Computed values

At the HSE06 level, Ti4MoWSe2Te10 (Cm) (remark: doubtful: it includes the strain energy of another functional's geometry) shows an energy of formation of -0.6 eV per atom.
According to GAM, ZnCdSn2Sb4 (I-4) has an energy of formation of 0.0 eV per atom.
At the BEEF-vdW level, Ni8B3C (P422) shows an energy of formation of -0.1 eV per atom.
At the r²SCAN level, BaZnSi (P63/mmc) shows an energy of formation of -0.5 eV per atom.
At the PET-OMAD-S (machine-learned potential) level, HfPdZn4 (P4/mmm) shows an energy of formation of -0.3 eV per atom.
According to GGA-PBEsol, ZrCo2P2 (I4/mmm) has an energy of formation of -1.1 eV per atom.
At the MACE-MPA-0 (machine-learned potential) level, W2Cr (Cmcm) shows an energy of formation of 0.1 eV per atom.
According to GGA-PBEsol, V4GaC3 (P63/mmc) has an energy of formation of -0.6 eV per atom.
At the r²SCAN level, Co5BSi2 (I4/mcm) shows an energy of formation of -0.3 eV per atom.
At the HSE06 level, Ba4TeSeH4 (Cmmm) shows an energy of formation of -1.2 eV per atom.
At the r²SCAN level, MnFe2F8 (I-42m) (remark: not the ground state) shows an energy of formation of -2.6 eV per atom.
According to GGA-PBEsol, Cd3Hg4STe6 (Cm) has an energy of formation of -0.3 eV per atom.
According to rev-vdW-DF2, W3Se5S (Cm) has an energy of formation of -0.6 eV per atom.
According to GGA-PBEsol, Ca4MnCu5Ni2As8 (I-42m) has an energy of formation of -0.5 eV per atom.
According to BEEF-vdW, Cr3WB4 (Pc) has an energy of formation of -0.5 eV per atom.
According to RPA@r2SCAN, Hf4Si3Ge (Pm-3m) has an energy of formation of -0.5 eV per atom.